Calculated properties

1. monolayer LaOBr stacked on monolayer phosphorene: r2SCAN+rVV10 Eb 13.0 meV Å⁻², interlayer separation 3.49 Å, interface dipole -0.114 eV
2. monolayer CH stacked on monolayer PtSeTe: r2SCAN+rVV10 with HSE06 band edges (remark: this method failed a lab check: barrier for holes) Ev(PtSeTe) - Ev(CH) 0.610 eV
3. YMgSn2 (I-42m): DFT-r2SCAN mass per unit volume 5.82 g/cm³, formation energy with respect to competing phases -7 meV atom⁻¹, cohesive energy 3.65 eV atom⁻¹, electronic DOS g(EF) 0.19 per eV per atom
4. tetragonal Cu2S(101) grown on cubic SrTiO3(100): r2SCAN+rVV10 work of separation W_sep 0.787 J/m^2, minimum distance across the interface d_min 1.88 Å, interface dipole 1.94 eV
5. hexagonal Ti(0001) grown on tetragonal BaCu2O2(100): r2SCAN+rVV10 (remark: this method failed a lab check: work of separation) work of separation W_sep 2.89 J/m^2
6. cubic FeNi3(110) grown on hexagonal PtSb(10-10): r2SCAN+rVV10 work of separation W_sep 2.49 J/m^2, minimum distance across the interface d_min 2.43 Å, work function difference (FeNi3 minus PtSb) -0.200 eV
7. Pnma Co2Si(001) on Cmc21 K2S3(010), fit 3: r2SCAN+rVV10 (remark: this method failed a lab check: work of separation) work of separation W_sep 2.29 J/m^2
8. Ti5Si4 (Pnma): DFT-r2SCAN bulk elastic modulus 150 GPa